Simulation summary

compound & symmetry & case & functional & remark & result \\
\hline
methylated amorphous SiO2 (a model of SiOCH), with 2.8 Si-CH3 and 1.4 OH per nm² & - & Ge2H6 adsorbed, 1.45 nm² cell & ωB97M-V//r2SCAN+rVV10 & not checked against measurements; one patch of a glass that a learned potential made; the slab may have a lower form & non-dissociative adsorption energy (negative if bound) -0.49 eV \\
HNEtMe adsorbed on bare monoclinic ZrO2(-111) & - & coverage 0.75 per nm², intact & r2SCAN+rVV10 & - & net charge of the adsorbed species by Bader partitioning 0.07 e; vacuum energy level shift on adsorption -0.65 eV \\
amorphous phase of InGaZnO4 (3 K/ps quench) & - & Zn atom (bonded to 4 O; 3.79 Å from the defect) at an O vacancy holding one H (charge -1; as H on metal; the missing O was bonded to 1 In, 1 Ga and 2 Zn; nearest metals Ga at 1.7 Å, Zn at 1.9 Å, In at 2.4 Å, Zn at 2.5 Å and Ga at 3.5 Å) & LAK on r2SCAN geometries & such values missed their lab check; a learned potential made the glass; it may ionize in a larger cell; metals trap two of the electrons, and in HSE06 such forms are almost never as stable as charge +1; the sign means little, as η is near 1 & electric quadrupole interaction constant C_Q(⁶⁷Zn) -29.8 MHz \\
Ni_6 cluster supported on a WS2 monolayer & - & lowest in energy among the flat-lying isomers & r2SCAN+rVV10 & - & minimum Ni–Ni distance within the cluster 2.99 angstrom; minimum distance to surface S atoms 2.05 angstrom; net Bader charge of the cluster 1.88 e; net spin magnetization of the cluster by Hirshfeld partitioning 0.0 μB; adhesion energy from a single-point free-cluster reference at the supported geometry (positive if bound) 12.16 eV \\
clean (0001) surface of Co & - & reaction MoCl5 → MoCl4* + Cl* (dissociative adsorption), surface supercell of 0.84 nm² & r2SCAN+rVV10 & the saddle covers only a later part of the step; the saddle may be that of another motion & TS bond length of the Mo–Cl bond that is cleaved 2.85 angstrom; lower bound on the imaginary mode frequency at the first-order saddle point 134 cm⁻¹ \\
rearranged fluorinated (110)-oriented rutile TiO2 surface with terminal and bridging F species, after adsorption of 1.7 × 10¹⁴ HF molecules/cm² & - & removal of one surface atom as TiF4(g), cell area 1.15 nm² & r2SCAN+rVV10 & not checked against measurements; a rebuilt layer, which a real surface needn't reach; an upper bound; sensitive to the slab's thickness & removal energy at the easiest site found, with any ligands taken from the surface 2.68 eV \\
amorphous InGaO_x (In/Ga = 1/2) & - & O atom (bonded to 1 In and 2 Ga; 3.78 Å from the defect) at an O vacancy holding one H (charge +1; as H on metal; the missing O was bonded to 1 In and 3 Ga; nearest metals Ga at 2.1 Å, Ga at 2.1 Å, In at 2.2 Å, Ga at 2.4 Å and Ga at 3.2 Å) & HSE06 on r2SCAN geometries & such values missed their lab check; a learned potential made the glass & C_Q(¹⁷O) 3.24 MHz \\
amorphous InGaZnO_x (In/Ga/Zn molar ratio 1/4/1) & - & O atom (bonded to 1 In, 1 Ga and 1 Zn; 3.22 Å from the defect) at an O vacancy (charge 0; the missing O was bonded to 3 Ga; nearest metals Ga at 1.6 Å, Ga at 1.7 Å, Ga at 2.4 Å, Ga at 2.8 Å and Ga at 3.2 Å) & LAK on r2SCAN geometries & such values missed their lab check; a learned potential made the glass & C_Q(¹⁷O) 4.94 MHz \\
aluminum-doped HfO2 in the polar Pca2_1 phase, Al on 6.25% of cation sites with compensating V_O on 1.56% of O sites & - & (001) layer under equibiaxial strain of 0%, one Hf30Al2O63 special quasi-random cell, domain-wall-free polarization reversal through the tetragonal phase & HSE06 on r2SCAN+rVV10 geometries & the tetragonal structure is distorted & calculated band gap (at the transition state) 5.5 eV \\
adsorbate-free Si(001)-(2x1) & - & band of the bend of CH bonded to three Si (2 modes per cell) at the reacting site after the step PH3(g) → PH2* + H* (at the two atoms of one dimer (bare Si and bare C)), simulation cell of 2.4 nm² & rev-vdW-DF2 & the product may have lower forms & intensity-weighted band center in the harmonic approximation 933 cm⁻¹ \\
monoclinic (P21/c) HfO2 with Y on 6.25% of the cation sites and compensating vacancies on 1.56% of the O sites & - & clamped to the polar phase's (001) plane at -2% biaxial strain, in its own lowest orientation, one quasi-random Hf30Y2O63 cell & r2SCAN+rVV10 & - & average transverse effective charge Z*T of Y 3.95 e; average transverse effective charge Z*T of Hf 5.11 e; average transverse effective charge Z*T of O -2.56 e \\
amorphous Si3N4 with NH2 and NH surface densities of 4.3 and 4.3 nm⁻², respectively & - & surface Si atom (bonded to 4 N; 3.6 Å below the adsorbate-free surface's top heavy atom) beside intact adsorbed Zr(NMe2)4, coverage = 0.86/nm2 & HSE06 ΔSCF on r2SCAN+rVV10 geometries & its lab check passed, but had no case like this; one small patch, and a learned potential made the glass; the surface is metastable, as it has a lower form; partly dissociated, with a bond stretched by over 18%; a bond of the surface opens & Si 2p3/2 XPS binding energy referred to the vacuum level of the surface before adsorption and calibrated to a single measured peak 105.39 eV; Si 2p3/2 binding energy shift relative to the substrate peak 0.12 eV \\
splitting of surface-bound MoO(NH3)Cl into surface-bound MoO(NH2)Cl and one hydrogen adatom on the (001) face of beta-Mo2N terminated by molybdenum and nitrogen & - & - & harmonic transition-state theory on r2SCAN+rVV10//rev-vdW-DF2 & the same calculation in rev-vdW-DF2 missed its lab check on barriers & log10 kf(200 °C) in s⁻¹ 1.8; log10 kf(300 °C) in s⁻¹ 3.6; log10 kf(400 °C) in s⁻¹ 4.9; log10(k_rev/s⁻¹) at 300 °C, per site at unit coverages -1.6 \\
MgO & Fm-3m & P on O's site, charge -1, no free-carrier scattering, 1e20 defects/cm³ & PBEsol (partly with r2SCAN force constants) + T-matrix and Boltzmann transport & the same calculation in r2SCAN missed its lab check on dopants that give free carriers; the defect's scattering is probably a little low & 200 K lattice thermal conductivity 55.5 W/(m·K); 400 K lattice thermal conductivity 29.4 W/(m·K); 600 K lattice thermal conductivity 19.9 W/(m·K) \\
bare, unpassivated (0001) surface of the α polymorph of Al2O3 & - & Cl atom (bonded to Mo, and to Al of the surface; one of 2 alike) of intact adsorbed MoOCl4, coverage = 0.73/nm2 & r2SCAN ΔSCF on r2SCAN+rVV10 geometries & its lab check passed, but had no case like this; partly dissociated, with a bond stretched by over 18%; a bond of the surface opens & Cl 2p3/2 XPS binding energy referred to the vacuum level of the surface before adsorption and calibrated to a single measured peak 204.45 eV \\
In/1T-SnS2 monolayer with one upper-face S monovacancy (one In atom, no substrate) & - & - & HSE06+rVV10 on r2SCAN+rVV10 geometries & the same calculation in r2SCAN+rVV10 missed its lab check & −ΔE_ads at the most stable site, relative to the free atom 2.61 eV; saddle-point energy for passing through, measured from the free-atom limit -0.62 eV; energy at the global minimum site vs. adatom on the pristine sheet -0.39 eV; transition-state energy of through-layer migration, adatom on the pristine layer as reference 1.61 eV \\
gas-phase reaction CoOCl2⁻ → CoOCl + Cl⁻ & - & - & ωB97M-V//ωB97X-D3(BJ) & not checked against measurements; the double hybrid and the other functionals disagree & ΔE_diss(0 K) 2.73 eV \\
a-In2O3 & - & In atom (bonded to 5 O; 3.71 Å from the defect) at an O vacancy (charge +2; the missing O was bonded to 3 In; nearest metals In at 2.5 Å, In at 2.7 Å, In at 2.8 Å, In at 2.9 Å and In at 3.6 Å) & DFT (r2SCAN) & such values missed their lab check, which had only other elements; a learned potential made the glass & ¹¹⁵In quadrupolar coupling constant C_Q 226 MHz; asymmetry parameter of the nuclear quadrupole interaction 0.35 \\
H-terminated Si(001)-(2×1) except at the reaction site & - & reaction BH3(g) → BH2* + H* (dissociative adsorption) at the two atoms of one dimer (bare Ge and bare Ge), surface supercell of 2.36 nm² & HSE06-D3(BJ)//r2SCAN+rVV10 & r2SCAN+rVV10 missed its lab check on barriers & transition-state energy relative to the adsorbed state 0.06 eV; ΔETS with reactants at infinite separation as reference -1.59 eV; energy barrier of the reverse step 0.22 eV \\
gas-phase reaction WOF4(thf) → WOF4 + THF & - & thf: tetrahydrofuran & r2SCAN-D4//PBE0-D3(BJ) & this method missed its lab check & bond strength as the dissociation enthalpy at T = 298 K 95.2 kJ mol⁻¹ \\
gaseous GeCl3(hfac) & - & hfac: hexafluoroacetylacetonato & PBE0-D3(BJ) & - & d_min(Ge-Cl), central atom to ligand 2.098 angstrom; r_max(Ge–Cl), central atom to ligand 2.120 angstrom; d_min(Ge-O), central atom to ligand 1.794 angstrom; r_max(Ge–O), central atom to ligand 2.699 angstrom; IAO atomic charge at the Ge centre 1.20 e; net Bader charge on the Ge center 2.14 e \\
gas-phase dissociation Ti(NCO)(OMe)3 → Ti(NCO)(OMe)2 + OCH3 & - & - & r2SCAN-D4//ωB97X-D3(BJ) & not checked against measurements & ΔE_diss(0 K) 4.12 eV \\
Sn at the (11-22)[1-100] symmetric tilt grain boundary in hcp Ru & - & one solute atom per 0.95 nm² & DFT (r2SCAN) & not checked against measurements; the host has moments that may be an artifact & surface segregation energy from a substitutional site in bulk Ru, solute at its most stable site on either fracture surface (negative if bound) -2.88 eV \\
clean C54-TiSi2(001) surface & - & reaction MoO2Cl2 → MoO2Cl* + Cl* at a full inhibitor layer of butanal (bound by butanal → C4H7O* + H*; 3.8 per nm²), less one molecule per cell,, in-plane cell area 1.57 nm², pressure of the gas 10 Pa & transition-state theory on optB88-vdW//r2SCAN+rVV10 & not checked against measurements; an unconfirmed saddle; the inhibitors move aside, over an unknown barrier; the slab has a lower form; with estimated vibrations & Arrhenius Ea of the reaction from the adsorbed state at 400 °C 0.84 eV; log10 of the surface reaction rate constant relative to the adsorbed state, k in s⁻¹, T = 400 °C 7.0; log10 of the forward rate per site in s⁻¹ at 400 °C, ignoring the reverse reaction 4.2 \\
Gd- and Nb-codoped o-ZrO2 (Pca2₁), Gd at 3.12% and Nb at 3.12% of the cation sublattice & - & mechanically free, single SQS configuration Zr30GdNbO64, uniform polarization flip, spacer layers turn polar and polar layers turn into spacers & DFT (LDA) & not checked against measurements & ΔE between final and initial polarization states, E_final − E_initial, with dopants kept on their original sites 0.1 meV per formula unit; Ps = ΔP/2 along the c axis 56.2 μC cm⁻² \\
amorphous InGaZnO_x (In/Ga/Zn molar ratio 3/2/1) & - & O atom (bonded to 2 In and 1 Ga; 3.21 Å from the defect) at interstitial H (charge -1; as a hydroxyl; nearest metals Ga at 2.4 Å, In at 2.8 Å, In at 2.9 Å, In at 3.1 Å and Ga at 3.1 Å) & LAK on r2SCAN geometries & such values missed their lab check; a learned potential made the glass; metals trap two of the electrons, and in HSE06 such forms are almost never as stable as charge +1; includes a lasting rearrangement of the glass & C_Q(¹⁷O) 5.19 MHz \\
bare ZrN(100) with adsorbed AlMe2Cl & - & non-dissociative adsorption, θ = 0.73 nm⁻² & rev-vdW-DF2 & the same calculation in r2SCAN+rVV10 missed its lab check; counts from the monomer, though the vapour can be largely dimers & E_ads (negative for stable adsorption) -2.52 eV \\
adsorbate-free Mo(110) surface & - & ordered monolayer of the thiol C2H6S (R-SH → RS* + ½ H2, R = ethyl), 3.58 × 10¹⁴ molecules/cm², 1 per cell & rev-vdW-DF2 & not checked against measurements & reaction energy per molecule relative to the uncoated surface and gas-phase molecules (negative = favorable) -2.64 eV; area-normalised energy of reaction between the uncoated substrate and the vapour (negative when exothermic) -9.4 eV/nm²; WF of the uncoated surface 4.84 eV \\
pair of Mg and Hf atoms, each substituting for Al, at the 180° domain wall on the (21-30) plane of wurtzite AlN & - & kinked IDB*, kink spacing 2½ cells, migrating by kink motion, charge state 0, defect at fractional coordinates (0.333, 0.667, 0) and (-0.333, 0.333, -0.5) of the nonpolar parent cell, one defect per 82 Å² of wall & LDA on r2SCAN+rVV10 geometries & not checked against measurements & largest overall uphill energy for the domain wall to get past the defect, easier of the two directions 1.068 eV; largest overall uphill energy for the domain wall to get past the defect, harder of the two directions 1.199 eV; activation energy for motion of an equal area of pristine domain wall 0.976 eV \\
PtSi & Pnma & free-standing 0.86 nm diameter [010] nanowire, 14 atoms per repeat, as Pt7Si7, 300 K, current along the wire & RPBE on rescaled r2SCAN geometries & not checked against measurements; partly reconstructed from the ideal cut & ballistic conductance at E − EF = -0.2 eV 4.96 G₀; ballistic conductance at E − EF = -0.1 eV 4.33 G₀; ballistic conductance at E − EF = +0.1 eV 3.04 G₀; ballistic conductance at E − EF = +0.2 eV 3.65 G₀ \\
hydroxylated monoclinic HfO2(-111) (2.3 terminal OH and 2.3 bridging OH per nm²) with adsorbed SF4 & - & non-dissociative adsorption, θ = 0.76 nm⁻² & r2SCAN+rVV10 & partly dissociated, with a bond stretched by over 18%; at best metastable, as a reacted form is lower in r2SCAN+rVV10 & shortest adsorbate–surface F–Hf distance 2.09 angstrom; shortest adsorbate–surface S–O distance 2.04 angstrom; largest change in S-F bond length on adsorption 0.440 angstrom \\
bare Ir(111) & - & Cl atom (bonded to 3 Ir of the surface) of reacted Si2Cl6 (split into Cl2Si (on Ir), Cl3Si (on Ir) and Cl (on Ir)), coverage 0.98 per nm² & r2SCAN on r2SCAN+rVV10 geometries & other products may be lower & Q_Bader of Cl (ground state) -0.34 e; final-state partial charge on Cl from Bader analysis, including the charge of the core hole 0.02 e; Bader electron gain ΔN of the adsorbate in response to core ionization (overestimates the transferred charge) 0.71 \\